Calculated properties

Mo2SiGe in Cmmm / PBEsol / density of states within about 0.2 eV of the Fermi energy: 0.824 states/eV per atom / ⟨vF⟩: 5.311 10⁵ m/s / Hill shear modulus: 59.07 GPa / polycrystalline Young's modulus (Hill): 161.3 GPa / Voigt-Reuss-Hill Poisson ratio ν_VRH: 0.366 / aggregate compressional wave velocity VP: 5.809 km s⁻¹
MgAuP in #129 / r2SCAN / atomic volume: 18 Å^3/atom